[SevenNet-0 (machine-learned potential)] orthorhombic GeSe2 (space group Fdd2), (001) plane strained biaxially by +0.75% (remark: doubtful: it relaxed to a cell whose proportions differ from the given one's by over 8%): energy relative to the unstrained cell = 0.190 meV/atom, mean in-plane stress, positive in tension = 0.109 GPa
[RPBE] Ba2AlTaO6 (space group Fm-3m): calculated band gap = 3.53 eV
[MEAM (force field)] dhcp Al, +3% biaxial strain in (0001), no Poisson relaxation: energy relative to the unstrained cell = 15.53 meV/atom, mean in-plane stress, positive in tension = 4.602 GPa
[DFT (PBEsol)] trigonal TiVHfO6 (space group P3m1), 15 GPa: magnetic moment = 0.11 μB/atom